{"formula": "H-covered GaN(0001)", "case": "neutral S atom on N's site, H on three top atoms in four, 1.05 nm² cell", "xc": "RPBE//r²SCAN+rVV10", "remark": "r2SCAN+rVV10 missed its lab check; the polar slab has an unscreened field; the reference has a trapped carrier, so it depends on that one's depth", "ΔE_seg from layer 6 to layer 2, negative when the atom prefers layer 2 [eV]": -1.29, "segregation energy to the 4th atomic layer from the 6th (negative = energetically favored) [eV]": -0.43}
{"formula": "TiN", "sg": "Fm3̄m", "case": "ordered alloy with chromium at a site fraction x = 1/8 on the titanium sublattice, neutral Ti7CrN8 cell of symmetry Fm-3m, in tension along [100], other stresses relaxed", "xc": "r2SCAN meta-GGA", "remark": "the structure may change to another form before the highest stress; the magnetic moment jumps along the path", "interatomic distance of the most elongated Cr-N neighbor pair at 22.5% strain in tension [Å]": 2.835, "interatomic distance of the most elongated Cr-N neighbor pair at 25% strain in tension [Å]": 2.902}
{"formula": "the reaction CH2CH* → CH2* + CH* on Ir(100)", "xc": "optB88-vdW//rev-vdW-DF2", "remark": "not checked against measurements", "ΔE of reaction with adsorbates at infinite separation [eV]": -0.43}
{"formula": "am-Ga₂O₃", "case": "O atom (neighbours Ga at 1.83 Å (which has 5 O), Ga at 1.83 Å (4 O), Ga at 1.93 Å (4 O); 2.93 Å from the defect) at an O vacancy holding one H (charge 0; as H on metal; the missing O was bonded to 3 Ga; nearest metals Ga at 1.6 Å, Ga at 1.8 Å, Ga at 2.3 Å, Ga at 3.3 Å and Ga at 3.7 Å)", "xc": "r2SCAN meta-GGA", "remark": "not checked against measurements; a learned potential made the glass; this form is never the stable one in HSE06", "A_iso(¹⁷O) [MHz]": -102, "principal ¹⁷O hyperfine coupling constant of smallest magnitude [MHz]": -93.0, "oxygen-17 principal hyperfine parameter A of intermediate magnitude [MHz]": -94.0, "oxygen-17 principal hyperfine parameter A of largest magnitude [MHz]": -118}
{"formula": "Si-N bond breaking by H2O (NH₃-assisted, aqueous, Si3N4 cluster model Si(OH)₃-NHSi(OH)₃)", "case": "with 3 extra explicit water molecules and 1 M etchant, via an associative route", "xc": "ωB97M-V/SMD//B3LYP-D4", "remark": "this method missed its lab check", "free energy of the pre-reaction complex with respect to the isolated reactants at 25 °C [kJ mol⁻¹]": 12.8, "Gibbs free energy of the first transition state (Si-O bond formation and H transfer) relative to the separated reactants at 25 °C [kJ mol⁻¹]": 54.7, "G_rel of the 1st intermediate (adduct, T = 25 °C, referenced to separated reactants) [kJ mol⁻¹]": 41.1, "G(TS2) − G(separated reactants) for H transfer at 25 °C [kJ mol⁻¹]": 59.9, "G(INT2, adduct) − G(separated reactants) at 25 °C [kJ mol⁻¹]": 23.5, "TS3 free energy vs. free reactants (Si-N bond rupture, 25 °C) [kJ mol⁻¹]": 26.1}
{"formula": "hydroxylated wurtzite ZnO(0001) surface with 5.6 OH per nm² in bridge sites", "case": "surface O atom (bonded to H and Zn, and to Ta of the adsorbate; donating an H bond to O; 0.4 Å above the adsorbate-free surface's top heavy atom) beside the adsorbed product of the step O-H* + Ta(NMe2)5 → O-Ta(NMe2)4* + HNMe2, surface coverage 0.92 nm⁻²", "xc": "r²SCAN+rVV10", "remark": "the slab has an unscreened polarization field; the product may have lower forms", "O-H bond distance [Å]": 0.97, "O-Zn bond distance [Å]": 1.98, "length of the O-Ta bond to the adsorbed species [Å]": 2.13, "d(H···O) of the donated H-bond [Å]": 1.87}
{"formula": "the reaction SiFI3* → SiFI2* + I* on Mo/Si-terminated tetragonal MoSi2(110)", "xc": "r²SCAN+rVV10//rev-vdW-DF2", "remark": "the same calculation in rev-vdW-DF2 missed its lab check; it probably has a faster way to split", "activation energy (E_a) relative to the adsorbed reactant state [eV]": 0.33, "TS energy vs. gas-phase reactant [eV]": -2.69}
{"formula": "reaction Co(tmeda)Cl2* + Si* → Co(tmeda)Cl* + SiCl* on Si-terminated CoSi2(111)", "case": "tmeda: tetramethylethylenediamine", "xc": "rev-vdW-DF2", "remark": "the barrier may be too low, as DFT didn't follow the whole path", "TS Co···Cl distance (bond cleavage) [Å]": 2.36, "chlorine-silicon distance in the activated complex (bond being formed) [Å]": 2.70, "TS imaginary mode frequency with a frozen slab (absolute value) [cm^-1]": 43, "net QTAIM charge on the adsorbate in the transition state [e]": -0.58, "zero-point energy correction to the forward activation energy [eV]": 0.04}